Simulation summary

Compound	Case	Theory	Remark	0 K thermochemical limit for the reaction [eV]
gas-phase dissociative electron attachment e⁻ + Rh(hfac)(cod) → Rh(cod) + hfac⁻	cod: 1,5-cyclooctadiene, hfac: hexafluoroacetylacetonato	B2GP-PLYP-D3(BJ)//ωB97X-D3(BJ)	not checked against measurements	0.81
dissociative electron attachment to gas-phase MoBr<sub>5</sub> yielding Br⁻ and MoBr<sub>4</sub>	-	CCSD(T)//ωB97X-D3(BJ)	not checked against measurements; some of this molecule's thresholds have a large triples correction	-2.00
gas-phase dissociative electron attachment e⁻ + NiH(acac) → NiH⁻ + acac	acac: acetylacetonato	ωB97M-V//ωB97X-D3(BJ)	not checked against measurements; a ground state's spin is unsure	3.10
gas-phase dissociative ionization e⁻ + SnCl4(OMe2) → SnCl4⁺ + Me2O + 2 e⁻	-	ωB97M-V//ωB97X-D3(BJ)	not checked against measurements	11.66
the gas-phase dissociative electron attachment e⁻ + HfO(OH)2 → Hf(OH)2⁻ + O	-	B2GP-PLYP-D3(BJ)//ωB97X-D3(BJ)	not checked against measurements	6.80
gas-phase electron-impact dissociative ionization e + ZrCl<sub>3</sub>(OAc) → ZrCl<sub>2</sub>(OAc)⁺ + Cl + 2e	-	ωB97M-V//ωB97X-D3(BJ)	not checked against measurements	11.44
gas-phase ion-pair formation e⁻ + MoOCl(OEt) → MoOCl⁻ + OEt⁺ (rearranged) + e⁻	-	ωB97M-V//ωB97X-D3(BJ)	not checked against measurements; a ground state's spin is unsure	8.82
gas-phase ion-pair dissociation e⁻ + SiOI → SiI⁺ + O⁻ + e⁻	-	CCSD(T)//ωB97X-D3(BJ)	not checked against measurements	11.39
the gas-phase dissociative ionization e⁻ + RuBr2(CO)2 → RuBr(CO)2⁺ + Br + 2 e⁻	-	ωB97M-V//ωB97X-D3(BJ)	not checked against measurements	10.90
gas-phase dissociative ionization e⁻ + SiMe(OEt)3 → Si(OEt)3⁺ + CH3 + 2 e⁻	-	r2SCAN-D4//ωB97X-D3(BJ)	not checked against measurements	9.71
dissociative attachment of a free electron to WI<sub>3</sub> (gas phase, products WI<sub>2</sub>⁻ and I)	-	CCSD(T)//ωB97X-D3(BJ)	not checked against measurements	0.63
gas-phase ion-pair formation e⁻ + Si(allyl)Me3 → Si(allyl)Me2⁺ + CH3⁻ + e⁻	-	B2GP-PLYP-D3(BJ)//ωB97X-D3(BJ)	not checked against measurements	9.74
gas-phase dissociative ionization e⁻ + AlMe2(NH3) → AlMe(NH3)⁺ + CH3 + 2 e⁻	-	B2GP-PLYP-D3(BJ)//ωB97X-D3(BJ)	not checked against measurements	8.44
the gas-phase dissociative ionization e⁻ + NbEtF4 → NbEtF3⁺ + F + 2 e⁻	-	r2SCAN-D4//ωB97X-D3(BJ)	not checked against measurements	12.68
the gas-phase ion-pair formation e⁻ + HfH2Cl → HfH2⁺ + Cl⁻ + e⁻	-	B2GP-PLYP-D3(BJ)//ωB97X-D3(BJ)	not checked against measurements	8.97
the gas-phase dissociative ionization e⁻ + GaMe2(NHMe) → GaMe2 + NHMe⁺ (rearranged) + 2 e⁻	-	CCSD(T)//ωB97X-D3(BJ)	not checked against measurements	9.75
gas-phase electron-impact dissociative ionization e + MoSF<sub>4</sub> → MoF<sub>4</sub>⁺ + S + 2e	-	PBE0-D3(BJ)//ωB97X-D3(BJ)	not checked against measurements	13.12
reaction Si(SiH<sub>3</sub>)Cl<sub>3</sub>(g) + e⁻ → SiCl<sub>3</sub>(g) + SiH<sub>3</sub>⁻(g)	-	ωB97M-V//ωB97X-D3(BJ)	not checked against measurements	1.91
dissociative attachment of a free electron to W(CF<sub>3</sub>)F<sub>5</sub> (gas phase, products W(CF<sub>3</sub>)F<sub>4</sub>⁻ and F)	-	r2SCAN-D4//ωB97X-D3(BJ)	not checked against measurements	2.04
the gas-phase dissociative ionization e⁻ + SiHF → SiF⁺ + H + 2 e⁻	-	B2GP-PLYP-D3(BJ)//ωB97X-D3(BJ)	not checked against measurements	10.39
gas-phase dissociative electron attachment e⁻ + Mg(NMe2) → Mg + NMe2⁻	-	B2GP-PLYP-D3(BJ)//ωB97X-D3(BJ)	not checked against measurements	0.85
the gas-phase dissociative ionization e⁻ + Ir(C2H4)(CO) → Ir(C2H4) + CO⁺ + 2 e⁻	-	ωB97M-V//ωB97X-D3(BJ)	not checked against measurements	16.47
dissociative attachment of a free electron to SeOF<sub>4</sub> (gas phase, products SeF<sub>4</sub>⁻ and O)	-	ωB97M-V//ωB97X-D3(BJ)	not checked against measurements; unsure, as CCSD(T) disagrees	-0.53
dissociative electron ionisation of isolated H<sub>2</sub>NCH<sub>2</sub>CH<sub>2</sub>NH<sub>2</sub> (products: NH<sub>2</sub>CH<sub>2</sub>CH<sub>2</sub>, NH<sub>2</sub>⁺, 2 e⁻)	parent molecule: ethylenediamine	CCSD(T)//ωB97X-D3(BJ)	-	14.76
gas-phase dissociative ionization e⁻ + HfCpBr2 → HfBr2 + Cp⁺ + 2 e⁻	-	r2SCAN-D4//ωB97X-D3(BJ)	not checked against measurements	12.91
dissociative electron ionisation of an isolated CrOF<sub>2</sub> molecule giving neutral CrF<sub>2</sub>, O⁺ and 2 outgoing electrons	-	CCSD(T)//ωB97X-D3(BJ)	not checked against measurements; a large triples correction	18.66
gas-phase dissociative ionization e⁻ + Si(OEt)2 → Si(OEt)⁺ + OEt + 2 e⁻	-	CCSD(T)//ωB97X-D3(BJ)	not checked against measurements; a structure keeps a stray imaginary mode	10.91
gas-phase dissociative electron attachment e⁻ + PhNMe2 → Ph⁻ + NMe2	parent molecule: N,N-dimethylaniline	B2GP-PLYP-D3(BJ)//ωB97X-D3(BJ)	not checked against measurements	2.93
gas-phase dissociative electron attachment e⁻ + AlMe2(dmp) → AlMe(dmp)⁻ + CH3	dmp: 3-dimethylaminopropyl	ωB97M-V//ωB97X-D3(BJ)	not checked against measurements	3.50
dipolar dissociation (DD) channel e + B<sub>2</sub>(OH)<sub>4</sub> → H⁻ + [HOB(OH)B(O)OH]⁺ + e (gas phase, rearranged cation)	parent molecule: tetrahydroxydiboron	PBE0-D3(BJ)//ωB97X-D3(BJ)	not checked against measurements	8.86
gas-phase ion-pair formation e⁻ + SiBr(NMe2)3 → Si(NMe2)3⁺ + Br⁻ + e⁻	-	ωB97M-V//ωB97X-D3(BJ)	not checked against measurements	5.96
dissociative electron attachment to gas-phase SnClI<sub>3</sub> yielding Cl⁻ and SnI<sub>3</sub>	-	CCSD(T)//ωB97X-D3(BJ)	not checked against measurements	-0.12